DFT results

Ga$_{2}$CuLiSe$_{4}$ [I$\bar{4}$]
functional: HSE06 hybrid DFT
calculated smallest valence-to-conduction band gap at the same k-point: 2.114 eV

CaRaBaSO$_{6}$ [F$\bar{4}$3m]
functional: HSE06 hybrid DFT
calculated smallest valence-to-conduction band gap at the same k-point: 4.849 eV

Cd$_{5}$S$_{2}$Se$_{3}$ [I$\bar{4}$m2]
functional: HSE06 hybrid DFT
calculated smallest valence-to-conduction band gap at the same k-point: 1.707 eV

AlNaS$_{2}$ [P$\bar{3}$m1]
functional: SCAN
calculated smallest valence-to-conduction band gap at the same k-point: 3.761 eV

Zn4Bi2IBr [I-4]
functional: DFT (PBEsol)
remark: doubtful: the gap is so narrow that the bands may be crossed or inverted
calculated smallest valence-to-conduction band gap at the same k-point: 0.044 eV

Na4SSe [P4/mmm]
functional: B1WC
calculated smallest valence-to-conduction band gap at the same k-point: 3.195 eV

Y6WO12 [R-3], -1.5% biaxial strain in the (11-20) plane
functional: mBJ
calculated smallest valence-to-conduction band gap at the same k-point: 3.947 eV

NaCs$_{3}$S [Pm$\bar{3}$m]
functional: HSE06 hybrid DFT
calculated smallest valence-to-conduction band gap at the same k-point: 0.937 eV

KBrCl$_{2}$ [P6$_{3}$/mmc], cell parameters taken from RbBrCl$_{2}$
functional: HISS
calculated smallest valence-to-conduction band gap at the same k-point: 4.393 eV

TaIn$_{3}$S$_{4}$ [I$\bar{4}$3m]
functional: r2SCAN meta-GGA
calculated smallest valence-to-conduction band gap at the same k-point: 2.369 eV

Sn2ClF5 [I4mm]
functional: GW (G₀W₀@r2SCAN)
calculated smallest valence-to-conduction band gap at the same k-point: 5.769 eV

HGaO$_{2}$ [R3m]
functional: Hartree-Fock
calculated smallest valence-to-conduction band gap at the same k-point: 14.67 eV
lab value: HGaO2 (α, Pnma): optical gap = 5.27 eV (direct allowed transition, sol-gel dip-coated film on quartz, UV-VIS absorption)

Mg3BAsO3 [P63/mmc]
functional: HSE06 hybrid DFT
calculated smallest valence-to-conduction band gap at the same k-point: 1.505 eV

hafnium titanate (HfTiO$_{4}$) [C2/m]
functional: HSE06 hybrid DFT
calculated smallest valence-to-conduction band gap at the same k-point: 4.595 eV

Sn$_{2}$Pb$_{2}$Se$_{2}$TeS [Cm], uniaxial strain ∥ [010]: -1.6%
functional: r2SCAN0
remark: doubtful: the cells may differ in a second way, such as a distortion that only some of them made, so their differences needn't come from the stated change
calculated smallest valence-to-conduction band gap at the same k-point: 1.418 eV
strain energy: 0.973 meV/atom
longitudinal stress in uniaxial tension (+) or compression (−): -0.670 GPa

NbLaSr$_{2}$O$_{6}$ [I4/m]
functional: RS-DDH
calculated smallest valence-to-conduction band gap at the same k-point: 5.410 eV